DFT results

## β-phase Si3N4 (0001) surface functionalized with fluorine at 6.0 atoms/nm² and NH at 6.0 groups/nm², etch step (*N)2(*NH)SiF + HF(g) → (*N)(*NH)SiF2 + *NH (HF breaking the Si-N back bond (to *N)), computational cell spanning 1.50 nm² in the surface plane
r2SCAN+rVV10 results
remark: one edge is a state of the slab's back
highest occupied level of the slab (before the step, relative to vacuum): -6.26 eV
lowest unoccupied level of the slab (before the step, relative to vacuum): -1.67 eV

## C_Si at the coincidence-site interface between C54 TiSi2(001) and bcc-Ta(110), most stable site, one solute atom per 1.18 nm², matched at 6:15 surface cells, rotated by 10.7°, Ta strained by 1.6% and 0.2%, with a the shortest axis and c the longest
r2SCAN results
remark: an idealized interface, with no sites tried inside the Ta; a lower, rearranged form isn't counted
shortest C-Si distance from the solute: 1.97 Å
shortest C-Ti distance from the solute: 2.11 Å
shortest C-Ta distance from the solute: 2.24 Å
Bader charge of the C solute: -2.13 e
Voronoi volume of the C solute: 10.2 Å³